| formula | space group | system | functional | remark | result |
|---|---|---|---|---|---|
| CaCuFeP2 | I-4m2 | - | PBEsol | not the ground state | mean atomic volume 14 Å^3/atom |
| Ge5Si10C | P3m1, trigonal | - | HSEsol | - | calculated band gap 0.0 eV |
| Cu2HgGeS3Se | Cm, monoclinic | - | PET-OMAD-S (machine-learned potential) | - | formation energy from the elements -0.3 eV per atom |
| Pb8S3Se4Te | P4/mmm | - | r²SCAN | - | calculated band gap 0.4 eV |
| MgCd3Zn2S6 | P3m1, trigonal | biaxially strained by -2% in the (11-20) plane | PBEsol | - | directionally averaged hole effective mass (harmonic mean) 0.497 mₑ; E_strain 5.464 meV atom⁻¹; avg. in-plane stress (+ = tension) -1.780 GPa |
| Cu2TeSe6 | P-31m, trigonal | keeping the Pd2TeSe6 lattice | r²SCAN | doubtful | electronic density of states near the Fermi level (within about 0.2 eV) 0.661 states/eV per atom |
| Rb2CdSnTe4 | I-42m | - | PBEsol | - | lowest ω_opt(Γ) (< 0 if imaginary) 36.19 cm⁻¹ |
| Na2Pd3O4 | Immm, orthorhombic | - | LAK | doubtful: it includes the strain energy of another functional's geometry | formation energy from the elements -1.1 eV per atom |
| Pd2PtC2 | C2, monoclinic | biaxially strained by -1.5% in the (010) plane | r²SCAN | - | distance from palladium to the furthest atom in its first coordination sphere 2.230 angstrom; perpendicular strain ε_⊥ along the (010) normal 2.280 % |
| Mo4Rh3Ni3 | P3m1, trigonal | - | MACE-MPA-0 (machine-learned potential) | - | lowest ω_opt(Γ) (< 0 if imaginary) -40.39 cm⁻¹ |
| AuSb2 | Fm-3m, cubic | - | PBEsol | - | electronic density of states near the Fermi level (within about 0.2 eV) 0.326 states/eV per atom; average Fermi velocity 11.23 10⁵ m/s; elastic stiffness c11 94.50 GPa; elastic stiffness c12 78.84 GPa; elastic stiffness c44 -8.41 GPa |
| Mn2AlGa | P4/mmm, tetragonal | - | PBEsol | - | formation energy from the elements -0.2 eV per atom |
| La2Pt2SiGe3 | Amm2 | -3% uniaxial strain along [001] | PBEsol | - | electronic density of states near the Fermi level (within about 0.2 eV) 0.374 states/eV per atom; stress along the uniaxial loading direction (positive for tension) -3.933 GPa |
| Li2SiF6 | P321, trigonal | - | r²SCAN | without LO-TO splitting | top zone-centre optical mode 803 cm⁻¹ |
| C7H5NO5 | P-1, triclinic | (001) plane strained biaxially by +1.5%, remaining dimensions unchanged | N12 | doubtful | directionally averaged hole effective mass (harmonic mean) 4.576 mₑ |
| ZrW2Se8 | P-3m1 | - | LDA | - | calculated lowest direct bandgap 0.213 eV |
| ReTe2Cl12 | P-1, triclinic | uniaxially strained by -1.2% along [001] | B1WC | - | calculated band gap 2.1 eV |
| CrCu5 | C2/m | - | r²SCAN | - | net magnetization 0.0 μ_B/atom |
| LaCoZn | P-62m, hexagonal | - | r²SCAN | - | mass per unit volume 7.648 g cm⁻³; nearest-neighbor distance averaged over all atoms 2.715 angstrom; cell length a 7.123 angstrom; lattice parameter c 3.901 angstrom; Co-site bond distance averaged over the first neighbor shell 2.786 angstrom |
| C10H10F6ClN2P | C2/m, monoclinic | - | rVV10 | - | mean atomic volume 11 Å^3/atom |
| Ba4Zn2N2AsP | Pm | - | mBEEF | doubtful: it includes the strain energy of another functional's geometry | formation energy from the elements -0.9 eV per atom |
| Y2Si2O7 | P21/m | +2% biaxial strain in the (001) plane | PBEsol | doubtful | directionally averaged hole effective mass (harmonic mean) 4.033 mₑ |
| Ca4Au4Si3Ge | R3, rhombohedral | - | HSE06 | - | mean atomic volume 23 Å^3/atom |
| Mo2Se3Te | P-1, triclinic | P-1 configuration, 46% heteroatomic pairs | HSE06+D3(BJ) | doubtful: it includes the strain energy of another functional's geometry | formation energy from the elements -0.5 eV per atom |
| Cs2KInCl4 | Cm, monoclinic | - | HSE06 | - | formation energy from the elements -1.7 eV per atom |
| CsAlSe3 | Cc, monoclinic | - | BEEF-vdW | doubtful: it includes the strain energy of another functional's geometry | formation energy from the elements -1.0 eV per atom |
| MgSn2HgSe4 | Imma, orthorhombic | Imma configuration, 62% heteroatomic pairs | r²SCAN | - | mean atomic volume 25 Å^3/atom |
| Ac2SeTeCl2 | P-3m1, trigonal | - | TASK | - | directionally averaged hole effective mass (harmonic mean) 0.437 mₑ |
| Ti6NbAl5 | Cmmm, orthorhombic | - | optB88-vdW | - | electronic density of states near the Fermi level (within about 0.4 eV) 0.887 states/eV per atom |
| Ag7Zr6F31 | R-3, rhombohedral | +1% uniaxial deformation along [11-20], cell otherwise fixed | r²SCAN | - | calculated lowest direct bandgap 3.307 eV |
| Cd5S4Se | I4/m | - | r²SCAN | - | E_onset (α = 10 μm⁻¹) 2.764 eV; optical reflectivity at a wavelength of 589 nm 28.00 %; optical constant n at 589 nm 3.247; Im(ñ) at 589 nm 0.027; optical constant n at 193 nm 1.561; Im(ñ) at 193 nm 1.853 |
| UBi2O6 | P-3m1, trigonal | biaxially strained by +1% in the (0001) plane | r²SCAN | - | static ε_r 47 |